First-principles data

Compound; Case; Theory; Remark; C_Q(¹⁷O) [MHz]
non-crystalline InGaZnO4 formed by cooling at 270 kelvin per picosecond; "O atom (bonded to 1 In and 2 Ga; 3.19 Å from the defect) at an O vacancy (charge 0; the missing O was bonded to 1 In, 1 Ga and 2 Zn; nearest metals In at 1.6 Å, Zn at 1.8 Å, Ga at 2.3 Å, Zn at 2.8 Å and Ga at 3.4 Å)"; HSE06 on r2SCAN geometries; "such values missed their lab check; a learned potential made the glass"; 4.85